Calculated properties

| Crystal | System | Method | Remark | Initial-state O 1s core-level binding energy shift relative to the O average in the defect-free film [eV] | ΔEB(O 1s, initial state) with respect to the same site in the defect-free cell [eV] |
|---|---|---|---|---|---|
| a-In–Ga–Zn–O with cation ratio In:Ga:Zn = 5:1:6 | O atom (bonded to 2 In and 1 Zn; to 2 In and 2 Zn without the defect; 1.87 Å from the defect) at interstitial H (charge -1; as a hydroxyl; nearest metals Zn at 2.3 Å, Zn at 2.4 Å, Zn at 2.8 Å, Zn at 2.8 Å and In at 2.8 Å) | r2SCAN | not checked against measurements; a learned potential made the glass; it may ionize in a larger cell; metals trap two of the electrons, and in HSE06 such forms are almost never as stable as charge +1; includes a lasting rearrangement of the glass; without the cell's charged background, about 0.2 eV higher per unit of positive charge; with the core hole its sign may differ | -0.18 | -0.10 |
| a-InGaZnO4 | O atom (bonded to 2 Ga and 2 Zn; to 2 Ga and 1 Zn without the defect; 3.10 Å from the defect) at an O vacancy holding two H (charge +2; as one H on metal and a hydroxyl; the missing O was bonded to 1 In, 1 Ga and 1 Zn; nearest metals Zn at 1.9 Å, Ga at 2.0 Å, In at 2.5 Å, Ga at 2.7 Å and Ga at 3.1 Å) | r2SCAN | not checked against measurements; a learned potential made the glass; without the cell's charged background, about 0.2 eV higher per unit of positive charge; with the core hole its sign may differ | 0.89 | 0.65 |
| amorphous In-Ga oxide (In:Ga = 1:1) | O atom (bonded to 2 In and 1 Ga; 3.81 Å from the defect) at an O vacancy (charge 0; the missing O was bonded to 4 In; nearest metals In at 1.7 Å, In at 2.1 Å, In at 2.5 Å, In at 2.6 Å and Ga at 3.8 Å) | r2SCAN | not checked against measurements; a learned potential made the glass; includes a lasting rearrangement of the glass; with the core hole its sign may differ | -0.29 | 0.00 |
| amorphous In-Ga-Zn oxide (In:Ga:Zn = 2:3:1) | O atom (bonded to 4 In; 2.33 Å from the defect) at an O vacancy holding two H (charge 0; as two H on metals; the missing O was bonded to 2 In, 1 Ga and 1 Zn; nearest metals In at 1.8 Å, Ga at 2.1 Å, Zn at 2.4 Å, In at 2.4 Å and In at 3.4 Å) | r2SCAN | not checked against measurements; a learned potential made the glass; with the core hole its sign may differ | -0.40 | 0.02 |
| a-In–Ga–Zn–O with cation ratio In:Ga:Zn = 3:2:1 | O atom (bonded to 2 In and 2 Ga; 3.96 Å from the defect) at an O vacancy (charge 0; the missing O was bonded to 3 In and 1 Ga; nearest metals Ga at 1.4 Å, In at 1.8 Å, In at 2.3 Å, In at 2.9 Å and Ga at 3.7 Å) | r2SCAN | not checked against measurements; a learned potential made the glass; the structure isn't a minimum in HSE06; with the core hole its sign may differ | 0.44 | 0.02 |
| amorphous Ga-Zn oxide (Ga:Zn = 2:1) | O atom (neighbours Ga at 1.87 Å (which has 5 O), Ga at 1.92 Å (3 O), Zn at 1.93 Å (4 O); 3.07 Å from the defect) at an O vacancy (charge 0; the missing O was bonded to 3 Ga; nearest metals Ga at 1.6 Å, Ga at 1.7 Å, Ga at 2.4 Å, Ga at 2.8 Å and Zn at 3.1 Å) | r2SCAN | not checked against measurements; a learned potential made the glass; includes a lasting rearrangement of the glass; with the core hole its sign may differ | -0.95 | -0.48 |
| a-In–Ga–Zn–O with cation ratio In:Ga:Zn = 1:2:1 | O atom (bonded to 1 In, 1 Ga and 1 Zn; 2.76 Å from the defect) at an O vacancy (charge 0; the missing O was bonded to 3 In; nearest metals In at 1.8 Å, In at 2.0 Å, In at 2.6 Å, Ga at 3.4 Å and Ga at 4.0 Å) | r2SCAN | not checked against measurements; a learned potential made the glass; includes a lasting rearrangement of the glass; with the core hole its sign may differ | 0.54 | 0.43 |
| a-InGaO (In:Ga = 3:1) | O atom (bonded to 3 In and 1 Ga; 3.87 Å from the defect) at interstitial H (charge +1; as a hydroxyl; nearest metals In at 2.6 Å, In at 2.7 Å, In at 2.8 Å, Ga at 2.9 Å and In at 3.5 Å) | r2SCAN | not checked against measurements; a learned potential made the glass; without the cell's charged background, about 0.2 eV higher per unit of positive charge; with the core hole its sign may differ | 0.59 | 0.05 |
| amorphous In-Ga-Zn oxide (In:Ga:Zn = 4:2:3) | O atom (neighbours Zn at 2.00 Å (which has 5 O), In at 2.11 Å (5 O), In at 2.12 Å (5 O), Ga at 2.15 Å (4 O); 2.66 Å from the defect) at an O vacancy holding one H (charge +1; as H on metal; the missing O was bonded to 2 In and 1 Ga; nearest metals Ga at 1.7 Å, In at 2.2 Å, In at 2.3 Å, Zn at 2.7 Å and Zn at 3.5 Å) | r2SCAN | not checked against measurements; a learned potential made the glass; without the cell's charged background, about 0.2 eV higher per unit of positive charge; with the core hole its sign may differ | 0.35 | 0.49 |
| a-In–Ga–Zn–O with cation ratio In:Ga:Zn = 5:1:3 | O atom (bonded to 2 In and 2 Zn; to 3 In and 1 Zn without the defect; 2.61 Å from the defect) at an O vacancy (charge +2; the missing O was bonded to 3 In and 1 Zn; nearest metals Zn at 2.1 Å, In at 2.5 Å, In at 2.8 Å, In at 2.9 Å and Zn at 3.2 Å) | r2SCAN | not checked against measurements; a learned potential made the glass; includes a lasting rearrangement of the glass; without the cell's charged background, about 0.2 eV higher per unit of positive charge; with the core hole its sign may differ | 0.15 | 0.10 |
| a-In–Ga–Zn–O with cation ratio In:Ga:Zn = 2:1:1 | O atom (bonded to 4 In; 2.41 Å from the defect) at an O vacancy holding two H (charge +2; as one H on metal and a hydroxyl; the missing O was bonded to 3 In; nearest metals In at 1.9 Å, In at 2.1 Å, In at 2.3 Å, In at 3.1 Å and Ga at 3.3 Å) | r2SCAN | not checked against measurements; a learned potential made the glass; without the cell's charged background, about 0.2 eV higher per unit of positive charge; with the core hole its sign may differ | 0.46 | 0.77 |
| a-In–Ga–Zn–O with cation ratio In:Ga:Zn = 2:2:1 | O atom (bonded to 2 In and 1 Ga; 3.62 Å from the defect) at interstitial H (charge -1; as a hydroxyl; nearest metals Zn at 2.4 Å, Ga at 2.5 Å, In at 2.5 Å, In at 3.0 Å and Ga at 3.2 Å) | r2SCAN | not checked against measurements; a learned potential made the glass; it may ionize in a larger cell; metals trap two of the electrons, and in HSE06 such forms are almost never as stable as charge +1; without the cell's charged background, about 0.2 eV higher per unit of positive charge; with the core hole its sign may differ | -0.43 | 0.06 |
| a-GaZnO (Ga:Zn = 1:1) | O atom (bonded to 2 Ga and 1 Zn; 3.61 Å from the defect) at interstitial H (charge +1; as a hydroxyl; nearest metals Ga at 2.4 Å, Ga at 2.6 Å, Zn at 2.6 Å, Zn at 2.6 Å and Zn at 2.6 Å) | r2SCAN | not checked against measurements; a learned potential made the glass; includes a lasting rearrangement of the glass; without the cell's charged background, about 0.2 eV higher per unit of positive charge; with the core hole its sign may differ | 0.40 | 0.03 |
| a-In2O3 | O atom (bonded to 3 In; 2.68 Å from the defect) at an O vacancy (charge +2; the missing O was bonded to 3 In; nearest metals In at 2.5 Å, In at 2.9 Å, In at 3.2 Å, In at 3.6 Å and In at 3.8 Å) | r2SCAN | not checked against measurements; a learned potential made the glass; includes a lasting rearrangement of the glass; without the cell's charged background, about 0.2 eV higher per unit of positive charge; with the core hole its sign may differ | -0.31 | 0.18 |
| amorphous Ga-Zn oxide (Ga:Zn = 1:2) | O atom (bonded to 1 Ga and 2 Zn; 2.93 Å from the defect) at interstitial H (charge -1; as a hydroxyl; nearest metals Zn at 2.5 Å, Zn at 2.7 Å, Zn at 2.8 Å, Ga at 2.9 Å and Ga at 3.0 Å) | r2SCAN | not checked against measurements; a learned potential made the glass; it may ionize in a larger cell; metals trap two of the electrons, and in HSE06 such forms are almost never as stable as charge +1; without the cell's charged background, about 0.2 eV higher per unit of positive charge; with the core hole its sign may differ | -0.43 | -0.04 |
| amorphous In-Ga-Zn oxide (In:Ga:Zn = 10:1:1) | O atom (bonded to 4 In; 2.89 Å from the defect) at an O vacancy holding one H (charge -1; as H on metal; the missing O was bonded to 4 In; nearest metals In at 2.2 Å, In at 2.2 Å, In at 2.2 Å, In at 2.3 Å and In at 3.6 Å) | r2SCAN | not checked against measurements; a learned potential made the glass; it may ionize in a larger cell; metals trap two of the electrons, and in HSE06 such forms are almost never as stable as charge +1; without the cell's charged background, about 0.2 eV higher per unit of positive charge; with the core hole its sign may differ | 0.46 | 0.06 |
| amorphous In-Zn oxide (In:Zn = 1:1) | O atom (bonded to 1 In and 3 Zn; 3.34 Å from the defect) at interstitial H (charge -1; as H on metal; nearest metals Zn at 1.7 Å, Zn at 1.8 Å, In at 2.2 Å, Zn at 3.3 Å and Zn at 3.3 Å) | r2SCAN | not checked against measurements; a learned potential made the glass; usually not the lowest form at this charge; includes a lasting rearrangement of the glass; without the cell's charged background, about 0.2 eV higher per unit of positive charge; with the core hole its sign may differ | 0.00 | 0.15 |
| amorphous In-Ga-Zn oxide (In:Ga:Zn = 1:3:2) | O atom (bonded to 1 In and 2 Ga; 3.53 Å from the defect) at an O vacancy (charge 0; the missing O was bonded to 1 In, 1 Ga and 1 Zn; nearest metals Ga at 1.4 Å, Zn at 1.6 Å, In at 2.4 Å, Ga at 3.1 Å and In at 3.4 Å) | r2SCAN | not checked against measurements; a learned potential made the glass; with the core hole its sign may differ | 0.11 | 0.07 |
| a-In–Ga–Zn–O with cation ratio In:Ga:Zn = 1:1:2 | O atom (bonded to 3 In; to 3 In and 1 Zn without the defect; 2.02 Å from the defect) at an O vacancy (charge +2; the missing O was bonded to 2 In and 2 Zn; nearest metals In at 2.0 Å, Zn at 2.4 Å, In at 2.5 Å, Zn at 3.2 Å and Zn at 3.3 Å) | r2SCAN | not checked against measurements; a learned potential made the glass; includes a lasting rearrangement of the glass; without the cell's charged background, about 0.2 eV higher per unit of positive charge; with the core hole its sign may differ | 0.30 | 0.06 |
| a-InGaO (In:Ga = 2:1) | O atom (bonded to 2 In and 1 Ga; 2.67 Å from the defect) at interstitial H (charge -1; as H on metal; nearest metals In at 1.9 Å, In at 1.9 Å, Ga at 2.5 Å, Ga at 2.6 Å and In at 3.2 Å) | r2SCAN | not checked against measurements; a learned potential made the glass; usually not the lowest form at this charge; includes a lasting rearrangement of the glass; without the cell's charged background, about 0.2 eV higher per unit of positive charge; with the core hole its sign may differ | -0.19 | -0.25 |
| a-In–Ga–Zn–O with cation ratio In:Ga:Zn = 1:3:6 | O atom (bonded to 2 Ga and 2 Zn; 3.24 Å from the defect) at interstitial H (charge -1; as a hydroxyl; nearest metals Zn at 2.5 Å, Zn at 2.5 Å, Zn at 2.6 Å, Zn at 2.8 Å and Zn at 3.0 Å) | r2SCAN | not checked against measurements; a learned potential made the glass; it may ionize in a larger cell; metals trap two of the electrons, and in HSE06 such forms are almost never as stable as charge +1; without the cell's charged background, about 0.2 eV higher per unit of positive charge; with the core hole its sign may differ | 0.43 | -0.03 |
| amorphous In-Zn oxide (In:Zn = 1:3) | O atom (neighbours Zn at 1.98 Å (which has 3 O), Zn at 1.98 Å (4 O), Zn at 2.00 Å (4 O), In at 2.13 Å (6 O); 3.24 Å from the defect) at interstitial H (charge -1; as H on metal; nearest metals Zn at 1.6 Å, Zn at 1.7 Å, Zn at 2.6 Å, Zn at 2.6 Å and Zn at 2.8 Å) | r2SCAN | not checked against measurements; a learned potential made the glass; usually not the lowest form at this charge; includes a lasting rearrangement of the glass; without the cell's charged background, about 0.2 eV higher per unit of positive charge; with the core hole its sign may differ | 0.51 | 0.36 |
| a-Ga2O3 | O atom (bonded to 3 Ga; 2.74 Å from the defect) at an O vacancy holding one H (charge -1; as H on metal; the missing O was bonded to 4 Ga; nearest metals Ga at 1.2 Å, Ga at 1.5 Å, Ga at 3.2 Å, Ga at 3.4 Å and Ga at 3.4 Å) | r2SCAN | not checked against measurements; a learned potential made the glass; metals trap two of the electrons, and in HSE06 such forms are almost never as stable as charge +1; without the cell's charged background, about 0.2 eV higher per unit of positive charge; with the core hole its sign may differ | 0.38 | 0.39 |
| a-In–Ga–Zn–O with cation ratio In:Ga:Zn = 1:4:1 | O atom (bonded to 3 Ga; 2.90 Å from the defect) at an O vacancy holding one H (charge +1; as H on metal; the missing O was bonded to 3 Ga; nearest metals Ga at 1.8 Å, Ga at 2.0 Å, Ga at 2.1 Å, Ga at 2.8 Å and Ga at 3.4 Å) | r2SCAN | not checked against measurements; a learned potential made the glass; without the cell's charged background, about 0.2 eV higher per unit of positive charge; with the core hole its sign may differ | 0.27 | 0.22 |
| a-In–Ga–Zn–O with cation ratio In:Ga:Zn = 1:1:4 | O atom (bonded to 3 In and 1 Zn; 3.90 Å from the defect) at interstitial H (charge -1; as a hydroxyl; nearest metals Ga at 2.5 Å, Zn at 2.7 Å, In at 2.8 Å, Ga at 3.4 Å and Zn at 3.6 Å) | r2SCAN | not checked against measurements; a learned potential made the glass; metals trap two of the electrons, and in HSE06 such forms are almost never as stable as charge +1; includes a lasting rearrangement of the glass; without the cell's charged background, about 0.2 eV higher per unit of positive charge; with the core hole its sign may differ | -0.05 | 0.26 |
| a-InGaO (In:Ga = 1:5) | O atom (bonded to 4 Ga; 2.85 Å from the defect) at an O vacancy holding two H (charge +2; as one H on metal and a hydroxyl; the missing O was bonded to 1 In and 3 Ga; nearest metals Ga at 1.9 Å, Ga at 2.2 Å, Ga at 2.3 Å, In at 2.5 Å and Ga at 3.6 Å) | r2SCAN | not checked against measurements; a learned potential made the glass; without the cell's charged background, about 0.2 eV higher per unit of positive charge; with the core hole its sign may differ | 0.76 | 0.10 |
| a-In–Ga–Zn–O with cation ratio In:Ga:Zn = 4:1:1 | O atom (bonded to 2 In and 2 Zn; 3.68 Å from the defect) at an O vacancy holding one H (charge -1; as H on metal; the missing O was bonded to 2 In, 1 Ga and 1 Zn; nearest metals Zn at 1.8 Å, In at 1.8 Å, Zn at 2.5 Å, In at 2.7 Å and In at 3.5 Å) | r2SCAN | not checked against measurements; a learned potential made the glass; it may ionize in a larger cell; metals trap two of the electrons, and in HSE06 such forms are almost never as stable as charge +1; without the cell's charged background, about 0.2 eV higher per unit of positive charge; with the core hole its sign may differ | 0.07 | 0.03 |
| amorphous In-Zn oxide (In:Zn = 1:2) | O atom (neighbours Zn at 1.91 Å (which has 3 O), Zn at 1.92 Å (4 O), Zn at 2.05 Å (4 O), In at 2.13 Å (6 O); 2.56 Å from the defect) at an O vacancy holding one H (charge +1; as H on metal; the missing O was bonded to 2 In and 2 Zn; nearest metals Zn at 1.9 Å, In at 2.1 Å, In at 2.3 Å, Zn at 2.9 Å and Zn at 3.5 Å) | r2SCAN | not checked against measurements; a learned potential made the glass; without the cell's charged background, about 0.2 eV higher per unit of positive charge; with the core hole its sign may differ | 0.13 | 0.31 |
| a-In–Ga–Zn–O with cation ratio In:Ga:Zn = 3:1:1 | O atom (bonded to 1 In, 1 Ga and 1 Zn; 2.22 Å from the defect) at interstitial H (charge +1; as a hydroxyl; nearest metals Zn at 2.5 Å, In at 2.7 Å, Zn at 2.7 Å, In at 2.8 Å and Zn at 2.8 Å) | r2SCAN | not checked against measurements; a learned potential made the glass; without the cell's charged background, about 0.2 eV higher per unit of positive charge; with the core hole its sign may differ | 0.08 | 0.13 |